Q: What does ωB97M-V/SMD//B3LYP-D4 give for the aqueous cleavage of the Si-Ge bond of SiH2(GeH3)-GeH3 (a cluster model of SiGe) by HF (2 further explicit waters, etchant at 1 mol/L, associative path) (remark: this method missed its lab check; ωB97M-V's barriers for Ge and SiGe are far above those from measured etch rates)?
A: The effective activation Gibbs energy at 25 °C (maximum rise above the lowest preceding minimum, reactants included) is 105.4 kJ/mol, the log10(k_Eyring/s⁻¹) per bond at 25 °C with 1 mol/L etchant is -5.7 and the per-bond log_10(k_TST/L mol⁻¹ s⁻¹) at 25 °C in the dilute limit is -5.7.

Q: What does harmonic transition-state theory on rev-vdW-DF2 give for the surface reaction H2* + Cl* ⟶ HCl* + H* over mixed Al–Ir-terminated IrAl(110) with 7.8 nm⁻² of preadsorbed Cl (1.02 nm² cell) (remark: this method missed its lab check on clean surfaces' barriers; the layer rearranges into a higher form than its reference, and a lower one may exist)?
A: The log10 k_fwd (s⁻¹ per site, unit coverages) at 200 °C is -0.9, the log10 k_fwd (s⁻¹ per site, unit coverages) at 300 °C is 0.8, the log10 k_fwd (s⁻¹ per site, unit coverages) at 400 °C is 1.9 and the log₁₀(k_−1/s⁻¹), reverse step, per site with θ = 1 for each reacting adsorbate, T = 300 °C is -1.8.

Task: estimate the LC-ωPBE + transition-state theory with a kT/h prefactor result for the Si dangling bond with one O and two C back-bonds close to the interface between a SiO2 overlayer and 3C-SiC(001) (0.8 Å into the 3C-SiC from interface 1, total charge 0, reaction: Si• + HF → Si-F + H) (remark: one path at one site in one model; the released atom ends up bonded, not free; not checked against measurements).
Answer: log10 of the zero-point-energy-corrected forward reaction frequency in Hz (s⁻¹) at 125 °C -5.8 and log10 of the zero-point-energy-corrected forward reaction frequency in Hz (s⁻¹) at 400 °C 2.1

Q: What does PBEsol ΔSCF on r2SCAN+rVV10 geometries give for an N atom (in a molecule with no bond to the surface; bonded to 2 C and Hf; one of 3 alike) of intact adsorbed HfCp(NMe2)3 on NH2/NH-terminated β-Si3N4(0001) with 6.0 NH2 nm⁻² and 6.0 NH nm⁻² (coverage 0.67 per nm²) (remark: its lab check passed, but had no case like this)?
A: The binding energy E_b of the nitrogen 1s level with respect to the vacuum level of the surface without adsorbates (calibrated to one measured line) is 402.37 eV and the N 1s core-level shift with respect to the substrate line is 1.82 eV.